{"formula": "AgCoSb₄", "sg": "P2₁/c, No. 14", "xc": "SevenNet-l3i5 (machine-learned potential)", "bulk modulus [GPa]": 72}
{"formula": "GeSiCSn", "sg": "Pmm2", "case": "at 3 GPa", "xc": "LAK", "calculated band gap [eV]": 0.0}
{"formula": "alpha-Al2O3", "sg": "R-3c", "case": "at 10 GPa", "xc": "PBEsol", "lowest optical phonon at the zone centre (negative if imaginary) [cm⁻¹]": 319.8, "mean electronic relative permittivity": 3.223, "expt.": "Al2O3 (R-3c) at ambient pressure: electronic permittivity 3.1 (single crystal, 300 K)"}
{"formula": "AlScTe₃", "sg": "P3m1, No. 156", "xc": "r2SCAN+SOC", "mean electron effective mass [electron masses]": 0.59}
{"formula": "Hg₃S₂Te", "sg": "P3m1, No. 156", "xc": "PBE0", "calculated band gap [eV]": 0.0}
{"formula": "ZrGeSi₂O₈", "sg": "C2, No. 5", "xc": "SevenNet-l3i5+D3(BJ) (machine-learned potential)", "bulk modulus [GPa]": 10}
{"formula": "rocksalt NaH", "xc": "GW (G0W0 from PBE)", "calculated smallest direct gap [eV]": 7.031}
{"formula": "AlIn₃As₄", "sg": "Cm, No. 8", "case": "-1.5% equibiaxial strain in (001), other strain components zero", "xc": "PBEsol", "mean distance to the nearest neighbour [Å]": 2.517, "shortest distance from In to its first shell of neighbours [Å]": 2.580, "longest distance from In to its first shell of neighbours [Å]": 2.634}
{"formula": "AlInO₃", "sg": "R3̄c, No. 167", "xc": "PBE", "remark": "doubtful: it includes the strain energy of another functional's geometry", "formation energy [eV per atom]": -2.1}
{"formula": "CaHI", "case": "atomically thin sheet, with the lattice vectors of CaHBr", "xc": "PBE+SOC", "electron affinity [eV]": 2.7}
{"formula": "La2Ag3Au3Al4", "sg": "Amm2", "xc": "PBE", "density [g/cm³]": 8.847, "mean distance to the nearest neighbour [Å]": 2.794, "lattice constant a [Å]": 8.997, "lattice constant b [Å]": 5.462, "lattice constant c [Å]": 9.932, "mean distance from the Au site to its first shell of neighbours [Å]": 2.813}
{"formula": "Li₆S₂HI", "sg": "C2, No. 5", "case": "biaxially strained by -1.5% in the (001) plane", "xc": "HSE06@PBE", "calculated smallest direct gap [eV]": 4.781}
{"formula": "Ti2CO2", "sg": "I-4m2", "case": "on the lattice of Ge2CO2", "xc": "PBE+D3(BJ)", "remark": "doubtful", "mean electronic relative permittivity": 8.053, "long-wavelength refractive index (mean over directions)": 2.838}
{"formula": "Tl₅Cl₄I", "sg": "P4/mmm, No. 123", "xc": "PBE", "density [g/cm³]": 6.042, "mean distance to the nearest neighbour [Å]": 3.288, "lattice constant a [Å]": 9.352, "lattice constant c [Å]": 4.055, "mean distance from the Tl site to its first shell of neighbours [Å]": 3.383}
{"formula": "BiKO₂", "sg": "P4mm, No. 99", "xc": "revPBE+D3(BJ)", "calculated smallest direct gap [eV]": 1.095}
{"formula": "HfYC₄", "sg": "Pmmm, No. 47", "case": "biaxially strained by +0.5% in the (001) plane", "xc": "PBEsol", "volume [Å³ per atom]": 10}
{"formula": "CoRh", "sg": "Pm3̄m, No. 221", "xc": "WC", "density of states within about 0.2 eV of the Fermi level [states/eV per atom]": 1.500, "mean Fermi velocity [10⁵ m/s]": 2.974, "spin polarisation near the Fermi level [%]": -80.78, "largest spin moment on one atom [μB]": 2.189}
{"formula": "Al₄Cu₃", "sg": "C2/m, No. 12", "xc": "PBEsol", "formation energy [eV per atom]": -0.1}
{"formula": "Cr₂FeS₄", "sg": "Fd3̄m, No. 227", "case": "+2.4% axial strain along [110] at fixed cross-section", "xc": "PBEsol", "net magnetic moment [μB per atom]": 0.3, "expt.": "unstrained Cr2FeS4 (spinel, Fd-3m): saturation moment per atom 0.214 μB"}
{"formula": "Pb₂Si₄C₃Ge₃", "sg": "P3m1, No. 156", "xc": "r2SCAN+rVV10", "volume [Å³ per atom]": 18}
{"formula": "anatase HfO₂", "sg": "I4₁/amd, No. 141", "xc": "MACE-MPA-0 (machine-learned potential)", "lowest optical phonon at the zone centre (negative if imaginary) [cm⁻¹]": 98.40}
{"formula": "BiSb₃S₆", "case": "atomically thin sheet", "xc": "PW91", "mean electron effective mass [electron masses]": 0.17}
{"formula": "AlGa₅P₄As₂", "sg": "Cm, No. 8", "xc": "r2SCAN", "remark": "doubtful: it includes the strain energy of another functional's geometry", "formation energy [eV per atom]": -0.5}
{"formula": "In2GaScN4", "sg": "I-4", "case": "+1.6% biaxial strain in the (100) plane", "xc": "PBEsol", "energy relative to the unstrained cell [meV/atom]": 2.989, "mean in-plane stress, positive in tension [GPa]": 2.154}